Simulation summary

compound & symmetry & case & method & formation energy [eV] \\
\hline
NNbTa & P31m & neutral $\mathrm{Nb_{Ta}}$, 27 atoms per supercell, pure elements as reference & DFT (PBE) & -0.1 \\
ordered YSc$_{1.5}$Al$_{0.5}$N$_{3}$ & Cm & neutral $\mathrm{V_{N}}$ (next to 1 Al), 36 atoms per supercell, pure elements as reference & DFT (PBEsol) & 3.6 \\